Computed values

crystal  system  functional  remark  relative SOC correction to m_opt for the undoped host with rigid bands at the same electron concentration n [%]
La-doped ZnO (P63mc, 1.39% of Zn sites substituted, 5.9×10²⁰ cm⁻³)  neutral dopants in a periodic supercell, undoped r2SCAN lattice parameters  DFT-r2SCAN  the same calculation in HSE06 missed its lab check  0.0
GaSb (F-43m) with Se replacing 1.56% of the Sb atoms (2.7×10²⁰ cm⁻³)  periodic impurities in the neutral charge state, lattice vectors from r2SCAN+rVV10 before doping  DFT-r2SCAN  the same calculation in HSE06 missed its lab check  1
B-doped ZnO (P63mc, 1.39% of Zn sites substituted, 5.9×10²⁰ cm⁻³)  neutral dopants in a periodic supercell, undoped r2SCAN lattice parameters  DFT-r2SCAN  the same calculation in HSE06 missed its lab check  0.0
AlP (F-43m) with Te on 6.25% of the P sites (1.5×10²¹ cm⁻³)  periodic array of neutral dopants, at the undoped r2SCAN lattice  DFT-r2SCAN  the same calculation in HSE06 missed its lab check  0.0